Computed values

| Compound | Symmetry | Case | Theory | Remark | Result |
|---|---|---|---|---|---|
| SiC | P63mc | Cl on C's site at the C core of the basal 90° Shockley partial, 4H polytype, Burgers vector 1/3⟨1-100⟩, line along ⟨11-20⟩, glide plane (0001), core structure: glide set, with the double-period reconstruction, one defect per 12.3 Å of line | r2SCAN meta-GGA | this method missed its lab check in Si | segregation energy to the dislocation with EF at VBM + 0.48 eV, sign chosen so that positive means attraction 1.94 eV; segregation energy to the dislocation with EF at VBM + 2.4 eV, sign chosen so that positive means attraction 4.25 eV |
| cubic Si | Fd-3m, #227 | Au substituting for Si at an undissociated screw dislocation, Burgers vector 1/2⟨110⟩, line along ⟨110⟩, core structure: glide set, reconstructed with a double period, one defect per 15.4 Å of line | HSE06 on r²SCAN geometries | the same calculation in r2SCAN missed its lab check | segregation energy to the dislocation with EF at VBM + 0.22 eV, sign chosen so that positive means attraction 1.81 eV; segregation energy to the dislocation with EF at VBM + 0.95 eV, sign chosen so that positive means attraction 1.72 eV |